Q: What does DD-PBE0 on HSE06 geometries give for the Hᵢ-N_O complex in rock-salt MgO (charge -1, spin 1/2, about Cs symmetry, nucleus: Mg with 1 H at 1.87 Å and 6 O at 2.07 to 2.19 Å, 1.87 Å from the atom with the most spin) (remark: this charge is never the stable one)?
A: The ²⁵Mg quadrupolar coupling constant CQ is -1.64 MHz and the spin density integrated over the atom's Voronoi cell is -0.002 electrons.

Task: estimate the PBEsol ΔSCF on r2SCAN+rVV10 geometries result for a C atom (in C11H24N3Zr; bonded to H, 2 C and Zr; one of 5 alike) of reacted ZrCp(NMe2)3 (turned into C11H24N3Zr (with H from the slab, on O)) on (001)-oriented anatase TiO₂ after surface hydroxylation (4.7 × 10¹⁴ terminal OH groups/cm²) (coverage 0.78 per nm²) (remark: not checked against measurements; the real surface's full reconstruction is left out; other products may be lower).
Answer: C 1s BE shift referenced to C bonded to H, 2 C and Zr in gas-phase ZrCp(NMe2)3 -0.13 eV

Task: estimate the r2SCAN+rVV10 result for an antipolar Pbca Hf₀.₅Zr₀.₅O₂ (011) slab in vacuum (12 cation layers) (indexed on a 10.0 × 5.2 × 5.1 Å cell, Hf and Zr in alternate planes, bare) (remark: not checked against measurements).
Answer: cation interlayer distance d_7,8, counted from the higher-vacuum-level face 1.815 angstrom, cation interlayer distance d_8,9, counted from the higher-vacuum-level face 1.823 angstrom, cation interlayer distance d_9,10, counted from the higher-vacuum-level face 1.818 angstrom, cation interlayer distance d_10,11, counted from the higher-vacuum-level face 1.880 angstrom and cation interlayer distance d_11,12, counted from the higher-vacuum-level face 1.633 angstrom

Q: What does HISS + one-dimensional multiphonon theory with HSE06 coupling give for the W_Hf-Si_Hf complex in baddeleyite-type HfO₂ (net spin 1 μB at charge +3 and 0 μB at charge +2) (remark: the same atoms are lower as another defect; the host also self-traps holes; the repulsion is overstated; such values missed their lab check badly, and real capture can be far faster)?
A: The direct nonradiative multiphonon hole capture cross section at room temperature, initial charge state +2 is 8.1e-22 cm².